Calculated properties

compound & system & functional & remark & Bader charge on the attacked La atom [e] & net Bader charge on the departing O [e] \\
\hline
vitreous La$_2$Si$_2$O$_7$ & reaction La-O + HCl → La-Cl + H-O of one molecule with one La-O bond, at one 2.41 Å bond picked for a low transition state, with the attacked La bonded to 7 O, and the leaving O to 1 Si and 2 La at angles of 97° and 121° to the bond, before the molecule comes & r2SCAN+rVV10 & a learned potential made the glass & 2.23 & -1.55 \\